Relaxed structures from a DFT study of these cases:
- the Al-H pair (Al on Mo's site and interstitial H) in Mo (Im-3m); 108-site supercell
- Al on Mo's site in Mo (Im-3m); 108-site supercell
- interstitial H in Mo (Im-3m); 108-site supercell

They can include metastable forms, forms that only their symmetry keeps from distorting, and reference structures, such as a clean host or a free molecule. Many lattices were held, and may come from another functional. Learned potentials proposed many of the starting structures, and made any amorphous part.

A supercell with Al in place of Mo and interstitial H (1 Al, 1 H and 107 Mo atoms), relaxed in r2SCAN:
109
Lattice="0 -9.4647 -9.4647 9.4647 -9.4647 0 -9.4647 -9.4647 0" pbc="T T T"
Mo 3.158 -22.085 -9.463
Mo -6.309 -18.929 -9.462
Mo 3.154 -18.929 -9.462
Mo -6.307 -15.773 -9.462
Mo -3.154 -15.773 -9.463
Mo -0.001 -15.773 -9.463
Mo 3.152 -15.773 -9.462
Mo 3.152 -12.621 -9.463
Mo 1.543 -23.658 -7.889
Al -1.577 -23.539 -7.942
Mo -4.737 -20.5 -7.887
Mo -1.577 -20.534 -7.889
Mo 1.582 -20.5 -7.887
Mo 4.733 -20.509 -7.887
Mo -7.882 -17.36 -7.889
Mo -4.731 -17.351 -7.886
Mo -1.577 -17.361 -7.886
Mo 1.576 -17.351 -7.886
Mo 4.727 -17.36 -7.889
Mo 7.887 -17.39 -7.919
Mo -4.741 -14.198 -7.886
Mo -1.577 -14.2 -7.887
Mo 1.586 -14.198 -7.886
Mo 4.767 -14.193 -7.889
Mo -1.577 -11.046 -7.889
Mo 1.577 -11.044 -7.887
H 7.887 -15.693 -7.121
Mo 0.019 -22.063 -6.29
Mo -6.309 -18.928 -6.313
Mo -3.155 -18.925 -6.312
Mo 0 -18.925 -6.312
Mo 3.154 -18.928 -6.313
Mo -9.417 -15.786 -6.278
Mo -6.307 -15.773 -6.309
Mo -3.154 -15.773 -6.311
Mo -0.001 -15.773 -6.311
Mo 3.152 -15.773 -6.309
Mo 6.262 -15.786 -6.278
Mo -6.308 -12.621 -6.311
Mo -3.154 -12.621 -6.312
Mo 0 -12.621 -6.312
Mo 3.153 -12.621 -6.311
Mo 6.291 -12.598 -6.29
Mo -3.158 -9.469 -6.31
Mo 0.003 -9.469 -6.31
Mo -1.577 -20.498 -4.73
Mo 1.575 -20.508 -4.736
Mo -4.734 -17.354 -4.728
Mo -1.577 -17.351 -4.734
Mo 1.58 -17.354 -4.728
Mo 4.731 -17.348 -4.731
Mo -7.88 -14.192 -4.724
Mo -4.732 -14.197 -4.731
Mo -1.577 -14.198 -4.723
Mo 1.577 -14.197 -4.731
Mo 4.725 -14.192 -4.724
Mo 7.887 -14.181 -4.748
Mo -4.736 -11.039 -4.729
Mo -1.577 -11.046 -4.735
Mo 1.582 -11.039 -4.729
Mo 4.734 -11.043 -4.736
Mo -1.577 -7.901 -4.716
Mo 1.579 -7.884 -4.731
Mo -3.152 -18.928 -3.158
Mo -0.003 -18.928 -3.158
Mo -6.308 -15.77 -3.153
Mo -3.153 -15.773 -3.157
Mo -0.002 -15.773 -3.157
Mo 3.153 -15.77 -3.153
Mo -6.308 -12.62 -3.154
Mo -3.154 -12.62 -3.159
Mo -0.001 -12.62 -3.159
Mo 3.154 -12.62 -3.154
Mo 6.309 -12.618 -3.152
Mo -6.311 -9.464 -3.154
Mo -3.154 -9.465 -3.155
Mo -0.001 -9.465 -3.155
Mo 3.156 -9.464 -3.154
Mo 0.001 -3.154 -3.152
Mo -3.155 -6.308 -3.149
Mo 0 -6.308 -3.149
Mo -1.577 -17.359 -1.586
Mo 1.574 -17.347 -1.575
Mo -4.735 -14.195 -1.58
Mo 1.58 -14.195 -1.58
Mo 4.732 -14.197 -1.576
Mo -7.882 -11.038 -1.583
Mo -4.73 -11.043 -1.576
Mo -1.577 -11.035 -1.585
Mo 1.576 -11.043 -1.576
Mo 4.727 -11.038 -1.583
Mo 7.887 -11.046 -1.579
Mo -4.736 -7.89 -1.579
Mo -1.577 -7.886 -1.576
Mo 1.581 -7.89 -1.579
Mo 4.736 -7.882 -1.575
Mo -1.577 -4.733 -1.585
Mo 1.578 -4.732 -1.576
Mo -1.577 -14.198 -1.541
Mo 0.021 -15.797 -0.022
Mo -3.182 -12.59 -0.029
Mo 0.027 -12.59 -0.029
Mo -3.155 -9.459 0
Mo 0 -9.459 0
Mo 6.306 -9.477 -0.008
Mo 6.289 -6.332 -0.022
Mo -3.154 -3.157 0
Mo 0 -3.157 0
Mo 0.004 -0.012 -0.008

A supercell with Al in place of Mo and interstitial H (1 Al, 1 H and 107 Mo atoms), relaxed in r2SCAN:
109
Lattice="0 -9.4647 -9.4647 9.4647 -9.4647 0 -9.4647 -9.4647 0" pbc="T T T"
Mo -6.309 -18.929 -9.462
Mo -3.154 -18.929 -9.462
Mo -0.001 -18.929 -9.462
Mo 3.154 -18.929 -9.462
Mo -3.154 -15.775 -9.463
Mo -0.001 -15.775 -9.463
Mo 7.887 -17.353 -7.952
Mo 1.55 -23.652 -7.893
Al -1.577 -23.646 -7.895
Mo -4.737 -20.501 -7.887
Mo -1.577 -20.546 -7.886
Mo 1.582 -20.501 -7.887
Mo 4.733 -20.507 -7.888
Mo -7.878 -17.357 -7.892
Mo -4.73 -17.351 -7.887
Mo -1.577 -17.362 -7.885
Mo 1.575 -17.351 -7.887
Mo 4.723 -17.357 -7.892
Mo -4.739 -14.196 -7.887
Mo -1.577 -14.199 -7.886
Mo 1.585 -14.196 -7.887
Mo 4.759 -14.188 -7.893
Mo -1.577 -11.04 -7.889
Mo 1.577 -11.042 -7.888
Mo 0.02 -22.062 -6.292
Mo -6.305 -18.927 -6.313
Mo -3.153 -18.926 -6.311
Mo -0.002 -18.926 -6.311
Mo 3.15 -18.927 -6.313
H 7.887 -16.525 -6.311
Mo -9.383 -15.759 -6.298
Mo -6.298 -15.772 -6.309
Mo -3.152 -15.773 -6.311
Mo -0.003 -15.773 -6.311
Mo 3.143 -15.772 -6.309
Mo 6.228 -15.759 -6.298
Mo -6.305 -12.618 -6.311
Mo -3.153 -12.62 -6.31
Mo -0.002 -12.62 -6.31
Mo 3.15 -12.618 -6.311
Mo 6.29 -12.598 -6.292
Mo -3.166 -9.475 -6.31
Mo 0.011 -9.475 -6.31
Mo 7.887 -14.183 -4.755
Mo -1.577 -20.504 -4.73
Mo 1.574 -20.508 -4.736
Mo -4.733 -17.354 -4.729
Mo -1.577 -17.352 -4.735
Mo 1.578 -17.354 -4.729
Mo 4.73 -17.348 -4.733
Mo -7.875 -14.189 -4.724
Mo -4.73 -14.196 -4.732
Mo -1.577 -14.199 -4.722
Mo 1.575 -14.196 -4.732
Mo 4.72 -14.189 -4.724
Mo -4.736 -11.038 -4.727
Mo -1.577 -11.047 -4.732
Mo 1.581 -11.038 -4.727
Mo 4.736 -11.043 -4.736
Mo -1.577 -7.921 -4.671
Mo 1.58 -7.883 -4.733
Mo -3.151 -18.93 -3.158
Mo -0.004 -18.93 -3.158
Mo -6.307 -15.77 -3.154
Mo -3.153 -15.774 -3.157
Mo -0.001 -15.774 -3.157
Mo 3.152 -15.77 -3.154
Mo -6.309 -12.62 -3.153
Mo -3.154 -12.622 -3.156
Mo -0.001 -12.622 -3.156
Mo 3.154 -12.62 -3.153
Mo 6.309 -12.621 -3.152
Mo -6.311 -9.464 -3.154
Mo 3.156 -9.464 -3.154
Mo -3.158 -6.308 -3.151
Mo 0.003 -6.308 -3.151
Mo 0 -3.156 -3.152
Mo -3.156 -9.473 -3.146
Mo 0.001 -9.473 -3.146
Mo -1.577 -17.358 -1.59
Mo 1.574 -17.349 -1.577
Mo -4.736 -14.197 -1.582
Mo 1.581 -14.197 -1.582
Mo 4.732 -14.197 -1.576
Mo -7.882 -11.04 -1.582
Mo -4.731 -11.047 -1.573
Mo -1.577 -11.041 -1.578
Mo 1.576 -11.047 -1.573
Mo 4.727 -11.04 -1.582
Mo 7.887 -11.045 -1.58
Mo -4.736 -7.891 -1.58
Mo -1.577 -7.89 -1.569
Mo 1.581 -7.891 -1.58
Mo 4.736 -7.884 -1.577
Mo -1.577 -4.735 -1.584
Mo 1.578 -4.733 -1.576
Mo -1.577 -14.199 -1.539
Mo 0.021 -15.793 -0.02
Mo -3.174 -12.602 -0.018
Mo 0.02 -12.602 -0.018
Mo 3.159 -12.619 0
Mo 6.307 -9.475 -0.008
Mo -6.306 -6.309 0.001
Mo 3.152 -6.309 0.001
Mo 6.289 -6.328 -0.02
Mo -3.154 -3.158 0.001
Mo -0.001 -3.158 0.001
Mo 3.151 -3.154 0
Mo 0.003 -0.01 -0.008

A supercell with Al in place of Mo and interstitial H (1 Al, 1 H and 107 Mo atoms), relaxed in r2SCAN:
109
Lattice="0 -9.4647 -9.4647 9.4647 -9.4647 0 -9.4647 -9.4647 0" pbc="T T T"
Mo -6.308 -18.929 -9.462
Mo -3.154 -18.928 -9.462
Mo 0 -18.928 -9.461
Mo 3.155 -18.93 -9.462
Mo -3.154 -15.775 -9.462
Mo 0.001 -15.774 -9.461
Mo 7.924 -17.313 -7.957
Al -1.576 -23.652 -7.89
Mo 1.54 -23.66 -7.888
Mo -4.737 -20.502 -7.888
Mo -1.579 -20.546 -7.887
Mo 1.579 -20.503 -7.887
Mo 4.725 -20.515 -7.891
Mo -7.876 -17.355 -7.888
Mo -4.73 -17.352 -7.887
Mo -1.577 -17.362 -7.884
Mo 1.577 -17.352 -7.885
Mo 4.718 -17.355 -7.899
Mo -4.744 -14.198 -7.887
Mo -1.578 -14.198 -7.887
Mo 1.586 -14.197 -7.887
Mo 4.762 -14.188 -7.892
Mo -1.577 -11.036 -7.892
Mo 1.577 -11.042 -7.889
Mo 0.016 -22.064 -6.291
Mo -6.309 -18.928 -6.313
Mo -3.155 -18.927 -6.311
Mo -0.003 -18.928 -6.311
Mo 3.147 -18.93 -6.313
H 7.121 -17.348 -6.311
Mo -9.435 -15.782 -6.294
Mo -6.308 -15.775 -6.31
Mo -3.155 -15.776 -6.311
Mo -0.003 -15.775 -6.311
Mo 3.146 -15.773 -6.31
Mo 6.257 -15.734 -6.293
Mo -6.31 -12.623 -6.31
Mo -3.157 -12.629 -6.311
Mo -0.004 -12.623 -6.31
Mo 3.15 -12.618 -6.311
Mo 6.288 -12.598 -6.291
Mo -3.188 -9.524 -6.309
Mo 0.01 -9.477 -6.312
Mo 7.888 -14.193 -4.767
Mo -1.578 -20.503 -4.729
Mo 1.573 -20.511 -4.736
Mo -4.733 -17.355 -4.73
Mo -1.577 -17.352 -4.736
Mo 1.581 -17.356 -4.73
Mo 4.726 -17.346 -4.726
Mo -7.884 -14.197 -4.728
Mo -4.733 -14.199 -4.733
Mo -1.579 -14.198 -4.723
Mo 1.575 -14.196 -4.733
Mo 4.721 -14.188 -4.725
Mo -4.743 -11.046 -4.725
Mo -1.576 -11.045 -4.729
Mo 1.581 -11.038 -4.728
Mo 4.735 -11.043 -4.736
Mo -1.54 -7.889 -4.662
Mo 1.582 -7.883 -4.735
Mo -3.151 -18.93 -3.157
Mo -0.003 -18.93 -3.158
Mo -6.308 -15.772 -3.155
Mo -3.153 -15.774 -3.159
Mo 0 -15.774 -3.159
Mo 3.154 -15.77 -3.155
Mo -6.312 -12.624 -3.154
Mo -3.155 -12.622 -3.157
Mo -0.001 -12.621 -3.156
Mo 3.153 -12.621 -3.153
Mo 6.31 -12.619 -3.153
Mo -6.311 -9.467 -3.155
Mo 3.157 -9.464 -3.155
Mo -0.001 -3.156 -3.152
Mo -3.153 -9.468 -3.149
Mo 0.005 -9.469 -3.144
Mo -3.155 -6.306 -3.149
Mo 0.007 -6.306 -3.144
Mo -1.575 -17.355 -1.594
Mo 1.578 -17.348 -1.578
Mo -4.736 -14.196 -1.583
Mo 1.583 -14.196 -1.583
Mo 4.732 -14.196 -1.576
Mo -7.882 -11.039 -1.583
Mo -4.729 -11.046 -1.574
Mo -1.577 -11.039 -1.579
Mo 1.576 -11.047 -1.573
Mo 4.729 -11.039 -1.582
Mo 7.888 -11.042 -1.579
Mo -4.733 -7.891 -1.578
Mo -1.575 -7.887 -1.565
Mo 1.584 -7.891 -1.578
Mo 4.739 -7.883 -1.579
Mo -1.577 -4.733 -1.585
Mo 1.579 -4.73 -1.576
Mo -1.577 -14.196 -1.541
Mo 0.023 -15.787 -0.025
Mo -3.174 -12.601 -0.018
Mo 0.018 -12.602 -0.018
Mo 3.155 -12.621 -0.001
Mo -9.458 -9.47 -0.009
Mo 6.31 -9.469 -0.004
Mo -6.308 -6.31 0.001
Mo 3.154 -6.308 0.001
Mo 6.291 -6.323 -0.022
Mo -3.155 -3.157 0.001
Mo -0.001 -3.156 0.001
Mo 3.15 -3.155 -0.001

A supercell with Al in place of Mo and interstitial H (1 Al, 1 H and 107 Mo atoms), relaxed in r2SCAN:
109
Lattice="0 -9.4647 -9.4647 9.4647 -9.4647 0 -9.4647 -9.4647 0" pbc="T T T"
Mo -6.309 -18.93 -9.46
Mo -3.154 -18.929 -9.462
Mo -0.003 -18.929 -9.463
Mo 3.147 -18.93 -9.462
Mo -3.153 -15.775 -9.464
Mo 3.155 -12.621 -9.464
Al -1.577 -23.659 -7.887
Mo 1.545 -23.658 -7.887
Mo -4.733 -20.503 -7.887
Mo -1.577 -20.547 -7.887
Mo 1.58 -20.503 -7.887
Mo 4.721 -20.518 -7.887
H 7.141 -18.892 -7.887
Mo -7.875 -17.354 -7.887
Mo -4.729 -17.353 -7.887
Mo -1.577 -17.366 -7.887
Mo 1.577 -17.354 -7.887
Mo 4.718 -17.343 -7.887
Mo 7.923 -17.236 -7.887
Mo -4.74 -14.201 -7.887
Mo -1.574 -14.208 -7.887
Mo 1.59 -14.2 -7.887
Mo 4.772 -14.193 -7.887
Mo -1.545 -11.096 -7.887
Mo 1.585 -11.042 -7.887
Mo 0.018 -22.066 -6.292
Mo -6.309 -18.93 -6.314
Mo -3.154 -18.929 -6.313
Mo -0.003 -18.929 -6.311
Mo 3.147 -18.93 -6.312
Mo -6.306 -15.774 -6.311
Mo -3.153 -15.775 -6.311
Mo 0 -15.776 -6.31
Mo 3.153 -15.774 -6.309
Mo 6.29 -15.786 -6.288
Mo -6.308 -12.621 -6.309
Mo -3.155 -12.624 -6.307
Mo 0.007 -12.629 -6.307
Mo 3.155 -12.621 -6.311
Mo 6.293 -12.602 -6.293
Mo -3.188 -9.467 -6.253
Mo 0.011 -9.465 -6.299
Mo 0.025 -6.314 -6.289
Mo 7.887 -14.194 -4.769
Mo -1.578 -20.503 -4.731
Mo 1.572 -20.51 -4.735
Mo -4.737 -17.356 -4.731
Mo -1.578 -17.352 -4.734
Mo 1.579 -17.356 -4.729
Mo 4.728 -17.344 -4.727
Mo -7.881 -14.195 -4.727
Mo -4.732 -14.198 -4.732
Mo -1.577 -14.199 -4.722
Mo 1.579 -14.197 -4.731
Mo 4.728 -14.196 -4.728
Mo -4.744 -11.042 -4.72
Mo -1.576 -11.045 -4.728
Mo 1.581 -11.039 -4.729
Mo 4.735 -11.046 -4.738
Mo -1.577 -7.887 -4.725
Mo 1.575 -7.883 -4.735
Mo -3.154 -18.93 -3.164
Mo -0.006 -18.93 -3.159
Mo -6.312 -15.77 -3.156
Mo -3.155 -15.774 -3.159
Mo -0.001 -15.774 -3.157
Mo 3.153 -15.77 -3.154
Mo -6.312 -12.625 -3.154
Mo -3.155 -12.62 -3.155
Mo -0.001 -12.621 -3.156
Mo 3.153 -12.625 -3.156
Mo 6.31 -12.62 -3.155
Mo -6.312 -9.465 -3.152
Mo -0.006 -9.465 -3.151
Mo 3.153 -9.465 -3.158
Mo -3.155 -6.309 -3.151
Mo -0.001 -6.309 -3.153
Mo -0.001 -3.156 -3.154
Mo -3.154 -9.465 -3.146
Mo -1.577 -17.352 -1.585
Mo 1.575 -17.347 -1.575
Mo -4.737 -14.196 -1.582
Mo 1.584 -14.195 -1.583
Mo 4.733 -14.198 -1.578
Mo -7.884 -11.039 -1.581
Mo -4.73 -11.046 -1.572
Mo -1.578 -11.039 -1.579
Mo 1.572 -11.046 -1.575
Mo 4.721 -11.042 -1.59
Mo 7.888 -11.045 -1.582
Mo -4.737 -7.891 -1.579
Mo -1.578 -7.888 -1.575
Mo 1.579 -7.892 -1.581
Mo 4.728 -7.88 -1.583
Mo -1.577 -4.734 -1.587
Mo 1.579 -4.733 -1.579
Mo -1.578 -14.194 -1.541
Mo 6.276 -9.467 -0.057
Mo 0.025 -15.779 -0.021
Mo -3.171 -12.602 -0.017
Mo 0.018 -12.602 -0.018
Mo 3.157 -12.621 -0.001
Mo -9.454 -9.465 -0.011
Mo -6.306 -6.309 0.001
Mo 0 -6.311 0.001
Mo 3.153 -6.309 -0.001
Mo 6.29 -6.322 -0.022
Mo -3.155 -3.159 -0.003
Mo 0.007 -3.164 -0.003
